Calculations on alpha-Sn with r2SCAN yield a density of states within about 0.4 eV of the Fermi level of 0.062 states/eV per atom and a highest zone-centre vibration of the computed cell of 188.9 cm⁻¹.

With r2SCAN+SOC, we obtain for HfCu3SeS3 [R3m, no. 160] a density of states within about 0.4 eV of the Fermi level of 0.710 states/eV per atom and an energy of mixing from HfCu3S4 and HfCu3Se4 in the P-43m structure of -3.494 meV/atom.

Calculations on ZrNb2ReS8 [P3m1] (-1.6% biaxial strain in the (0001) plane) with vdW-DF yield a density of states within about 0.4 eV of the Fermi level of 0.616 states/eV per atom.

Calculations on MoN [Pnma] with rev-vdW-DF2 yield a density of states within about 0.4 eV of the Fermi level of 0.425 states/eV per atom.

With BLYP, we obtain for Ti4TaV3Mn2 [Amm2, no. 38] a density of states within about 0.4 eV of the Fermi level of 1.480 states/eV per atom.

With r2SCAN, we obtain for Ta4CoSi [I422, no. 97] a density of states within about 0.4 eV of the Fermi level of 0.792 states/eV per atom, a highest zone-centre vibration of the computed cell of 431.4 cm⁻¹ and an energy of mixing from Ta2Si and Ta2Co in the I4/mcm structure of -36.23 meV/atom.

With HSE06, we obtain for CrNb2CN2 [Immm, no. 71] (under biaxial strain of -1.5% in the (010) plane) a density of states within about 0.4 eV of the Fermi level of 0.288 states/eV per atom, a largest spin moment on one atom of 2.501 μB and a mean in-plane stress, positive in tension of -11.69 GPa.

Calculations on Nb3SeO8 [C2/m] with HISS yield a density of states within about 0.4 eV of the Fermi level of 0.337 states/eV per atom.

With PBEsol, we obtain for Ga4AsBi3 [I-42m, no. 121] a density of states within about 0.4 eV of the Fermi level of 0.096 states/eV per atom.

Calculations on Ta5Co [P4/mmm, no. 123] with r2SCAN yield a density of states within about 0.4 eV of the Fermi level of 0.966 states/eV per atom and a highest zone-centre vibration of the computed cell of 206.4 cm⁻¹.

With r2SCAN, we obtain for NbRhPtZn [F222, no. 22] a density of states within about 0.4 eV of the Fermi level of 0.437 states/eV per atom.

Calculations on VAu5 [P2/m, no. 10] with vdW-DF2 yield a density of states within about 0.4 eV of the Fermi level of 0.655 states/eV per atom and a largest spin moment on one atom of 2.317 μB.